{"compound": "monoclinic Cu2SiS3", "system": "substitutional Ni impurity at the Si site (Ni_Si)", "method": "the study of a defect (r2SCAN, against HSE06's band edges)", "defect formation energy (DFE) with E_F at the center of the band gap, under defect-favoring growth conditions [eV]": 1.01}
{"compound": "Cu2HgSiS4", "space_group": "Pmn21", "system": "Ni on Cu's site", "method": "the study of a defect (r2SCAN, against HSE06's band edges)", "defect formation energy (DFE) with E_F at the center of the band gap, under defect-favoring growth conditions [eV]": 0.65}
{"compound": "rhombohedral Sb2Se2S", "space_group": "R-3m", "system": "substitutional Si impurity at the Sb site (Si_Sb)", "method": "the study of a defect (r2SCAN+rVV10, against HSE06's band edges)", "defect formation energy (DFE) with E_F at the center of the band gap, under defect-favoring growth conditions [eV]": 1.08}
{"compound": "SiO2", "space_group": "Cm", "system": "Ga on Si's site", "method": "the study of a defect (r2SCAN, against HSE06's band edges, with one trapped carrier's self-interaction removed)", "defect formation energy (DFE) with E_F at the center of the band gap, under defect-favoring growth conditions [eV]": 1.28}
{"compound": "orthorhombic bismuth metasilicate", "space_group": "Cmc21", "system": "substitutional Ti impurity at the Bi site (Ti_Bi)", "method": "the study of a defect (r2SCAN, against HSE06's band edges)", "defect formation energy (DFE) with E_F at the center of the band gap, under defect-favoring growth conditions [eV]": 1.67}
{"compound": "monoclinic Sc2GeTe4", "space_group": "C2/m", "system": "substitutional Na impurity at the Ge site (Na_Ge)", "method": "the study of a defect (r2SCAN+rVV10, against HSE06's band edges)", "defect formation energy (DFE) with E_F at the center of the band gap, under defect-favoring growth conditions [eV]": -0.39, "mid-gap defect formation energy minimised over sites and allowed chemical potentials [eV]": -0.39}
{"compound": "monoclinic BaSn2S3", "space_group": "P21/m", "system": "interstitial Ni (Ni_i)", "method": "the study of a defect (r2SCAN+rVV10, against HSE06's band edges)", "defect formation energy (DFE) with E_F at the center of the band gap, under defect-favoring growth conditions [eV]": 1.07, "midgap interstitial formation energy E_form relative to the elemental phase [eV]": 0.79}
{"compound": "stannite-type CZTS", "system": "interstitial Si (Si_i)", "method": "the study of a defect (r2SCAN, against HSE06's band edges)", "defect formation energy (DFE) with E_F at the center of the band gap, under defect-favoring growth conditions [eV]": 3.96, "midgap interstitial formation energy E_form relative to the elemental phase [eV]": 3.00}